Ba5NiO2 in I4/mmm, no. 139
functional: r²SCAN
crystal density: 4.08 g/cm3
formation energy with respect to competing phases: 161 meV atom⁻¹
E_coh per atom: 3.80 eV atom⁻¹
density of states at the Fermi energy: 0.26 per eV per atom

YMn3Ga2 in P6/mmm, no. 191
functional: r²SCAN
crystal density: 6.17 g/cm3
formation energy with respect to competing phases: 54 meV atom⁻¹
E_coh per atom: 3.60 eV atom⁻¹
density of states at the Fermi energy: 0.37 per eV per atom

LaCr2As2 in I4/mmm, no. 139
functional: r²SCAN+rVV10
crystal density: 6.60 g/cm3
E_coh per atom: 4.40 eV atom⁻¹
density of states at the Fermi energy: 0.481 per eV per atom

Ba2WS5 in I4/mcm, no. 140
functional: r²SCAN
crystal density: 5.23 g/cm3
formation energy with respect to competing phases: 258 meV atom⁻¹
E_coh per atom: 4.67 eV atom⁻¹
density of states at the Fermi energy: 0.35 per eV per atom

LuMn2Ge2 in I4/mmm, no. 139
functional: r²SCAN
crystal density: 8.28 g/cm3
formation energy with respect to competing phases: -18 meV atom⁻¹
E_coh per atom: 4.21 eV atom⁻¹
density of states at the Fermi energy: 0.62 per eV per atom

BeAl2Ge2As4 in P2_1/c, no. 14
functional: r²SCAN+rVV10
crystal density: 4.38 g/cm3
formation energy with respect to competing phases: 37 meV atom⁻¹
E_coh per atom: 3.87 eV atom⁻¹

PbHf2O2 in I4/mmm, no. 139
functional: r²SCAN
crystal density: 12.50 g/cm3
formation energy with respect to competing phases: 124 meV atom⁻¹
E_coh per atom: 6.45 eV atom⁻¹
density of states at the Fermi energy: 0.39 per eV per atom

AgAlTi2O6 in P31m, no. 157
functional: r²SCAN
crystal density: 5.08 g/cm3
formation energy with respect to competing phases: 64 meV atom⁻¹
E_coh per atom: 6.09 eV atom⁻¹

Fe2ScSbS5 in P2_1, no. 4
functional: r²SCAN+rVV10
crystal density: 3.99 g/cm3
formation energy with respect to competing phases: 239 meV atom⁻¹
E_coh per atom: 4.30 eV atom⁻¹

K2Ba3Pd4O8 in Pm, no. 6
functional: r²SCAN
crystal density: 5.52 g/cm3
formation energy with respect to competing phases: 41 meV atom⁻¹
E_coh per atom: 4.35 eV atom⁻¹

Sc2GaO4 in P-3, no. 147
functional: r²SCAN
crystal density: 4.39 g/cm3
formation energy with respect to competing phases: 132 meV atom⁻¹
E_coh per atom: 6.31 eV atom⁻¹
density of states at the Fermi energy: 0.05 per eV per atom

Sc4ZrN2 in R-3m, no. 166
functional: r²SCAN
crystal density: 4.07 g/cm3
formation energy with respect to competing phases: 75 meV atom⁻¹
E_coh per atom: 5.67 eV atom⁻¹
density of states at the Fermi energy: 0.44 per eV per atom

TiV2C in P4/nmm, no. 129
functional: r²SCAN
crystal density: 5.49 g/cm3
formation energy with respect to competing phases: 29 meV atom⁻¹
E_coh per atom: 5.90 eV atom⁻¹
density of states at the Fermi energy: 0.67 per eV per atom

PdTaBO6 in C2/c, no. 15
functional: r²SCAN
crystal density: 7.31 g/cm3
formation energy with respect to competing phases: 64 meV atom⁻¹
E_coh per atom: 5.96 eV atom⁻¹

GaZr3N5 in P2/m, no. 10
functional: r²SCAN
crystal density: 5.65 g/cm3
E_coh per atom: 6.27 eV atom⁻¹

La2FeNiSi2 in Pccm
functional: r²SCAN
crystal density: 6.12 g/cm3
formation energy with respect to competing phases: 35 meV atom⁻¹
E_coh per atom: 5.04 eV atom⁻¹
density of states at the Fermi energy: 0.64 per eV per atom

Fe2P3O10Cl in C2, no. 5
functional: r²SCAN
crystal density: 2.69 g/cm3
formation energy with respect to competing phases: 25 meV atom⁻¹
E_coh per atom: 5.12 eV atom⁻¹

Cu4MoO5 in P2_1, no. 4
functional: r²SCAN
crystal density: 5.45 g/cm3
formation energy with respect to competing phases: 35 meV atom⁻¹
E_coh per atom: 4.65 eV atom⁻¹

SrSn2 in R-3m, no. 166
functional: r²SCAN+rVV10
crystal density: 5.44 g/cm3
formation energy with respect to competing phases: 5 meV atom⁻¹
E_coh per atom: 3.58 eV atom⁻¹
density of states at the Fermi energy: 0.09 per eV per atom

AlHfBO5 in P2_1/c, no. 14
functional: r²SCAN
crystal density: 5.93 g/cm3
formation energy with respect to competing phases: 72 meV atom⁻¹
E_coh per atom: 7.00 eV atom⁻¹

MnNiAl2 in P4/mmm, no. 123
functional: r²SCAN
crystal density: 5.48 g/cm3
formation energy with respect to competing phases: 9 meV atom⁻¹
E_coh per atom: 4.26 eV atom⁻¹
density of states at the Fermi energy: 0.46 per eV per atom

Ca4TiO5 in Cmcm, no. 63
functional: r²SCAN+U
crystal density: 3.68 g/cm3
formation energy with respect to competing phases: 143 meV atom⁻¹

Tl2NiGeO5 in C2/m, no. 12
functional: r²SCAN+U
crystal density: 8.38 g/cm3
formation energy with respect to competing phases: 113 meV atom⁻¹
density of states at the Fermi energy: 0.02 per eV per atom

Pt2TeSe4 in P-1, no. 2, no spin
functional: r²SCAN+rVV10
crystal density: 8.16 g/cm3
E_coh per atom: 4.00 eV atom⁻¹

Ba3Zn3N4 in P1, no. 1, no spin
functional: r²SCAN
crystal density: 5.16 g/cm3
E_coh per atom: 3.38 eV atom⁻¹

Li2Nb3O3 in C2/m, no. 12
functional: r²SCAN
crystal density: 5.93 g/cm3
formation energy with respect to competing phases: 67 meV atom⁻¹
E_coh per atom: 5.79 eV atom⁻¹
density of states at the Fermi energy: 0.24 per eV per atom

Li2BeTiO4 in I-4, no. 82
functional: r²SCAN
crystal density: 2.88 g/cm3
formation energy with respect to competing phases: 80 meV atom⁻¹
E_coh per atom: 5.69 eV atom⁻¹

Y2O3 in R-3, no spin
functional: r²SCAN+U
crystal density: 5.00 g/cm3
observed: Y2O3 (cubic, Ia-3): density = 5 g/cm³ (theoretical density, X-ray and pycnometer)

LuY7Cu8Ge8 in P3m1, no spin
functional: r²SCAN+rVV10
crystal density: 7.00 g/cm3
E_coh per atom: 4.96 eV atom⁻¹
density of states at the Fermi energy: 0.20 per eV per atom

Cu2PSe4F in C2/m
functional: r²SCAN+rVV10
crystal density: 4.66 g/cm3
formation energy with respect to competing phases: 42 meV atom⁻¹
E_coh per atom: 3.46 eV atom⁻¹
density of states at the Fermi energy: 0.44 per eV per atom

Os2FeSi in Fm-3m, no. 225
functional: r²SCAN
crystal density: 14.94 g/cm3
E_coh per atom: 6.56 eV atom⁻¹
density of states at the Fermi energy: 0.547 per eV per atom

NiCoScF7 in P21/c
functional: r²SCAN+U
crystal density: 4.42 g/cm3
formation energy with respect to competing phases: 16 meV atom⁻¹